- B4AlSb3As2 [Imm2]: r²SCAN longest distance from As to its first shell of neighbours 2.193 Å
- CuPb2As3 [Cc], biaxial ε_∥ = +3%, (010) plane: r²SCAN longest distance from As to its first shell of neighbours 2.424 Å, strain normal to the (010) plane -2.360 %
- WAs2 [C2/m], biaxial ε_∥ = +2.4%, (010) plane: r²SCAN longest distance from As to its first shell of neighbours 2.997 Å, strain normal to the (010) plane -1.632 %
- InAl2As3 [Imm2], biaxial ε_∥ = -3.6%, (001) plane: r²SCAN longest distance from As to its first shell of neighbours 2.614 Å, strain normal to the (001) plane 3.481 %
- ordered Rb0.5K1.5ZnAsH [Pm], uniaxial strain ∥ [001]: -3.6%: r²SCAN longest distance from As to its first shell of neighbours 2.416 Å, mean transverse strain 0.766 %
- Sr4Au4As3P [Imm2]: HSE06 longest distance from As to its first shell of neighbours 2.507 Å
- ordered MgSnP1.5As0.5 [C2], biaxial ε_∥ = +1.5%, (001) plane: HSE06 longest distance from As to its first shell of neighbours 2.639 Å, strain normal to the (001) plane -1.313 %
- ordered In0.5Ga0.5As0.25P0.5Sb0.25 [P2], P = 0.5 GPa: r²SCAN longest distance from As to its first shell of neighbours 2.617 Å, change in volume -0.764 %
- TaMoAs2 [Imm2]: r²SCAN longest distance from As to its first shell of neighbours 2.607 Å
- ordered In0.25Al0.75P0.75As0.25 [Amm2]: r²SCAN longest distance from As to its first shell of neighbours 2.552 Å
- AlBAsSb [Pmm2], biaxial ε_∥ = -1%, (001) plane: r²SCAN longest distance from As to its first shell of neighbours 2.423 Å, strain normal to the (001) plane 0.650 %
- ordered ScP0.25As0.75 [Cmmm], uniaxial strain ∥ [010]: -3%: r²SCAN longest distance from As to its first shell of neighbours 2.758 Å, mean transverse strain 0.457 %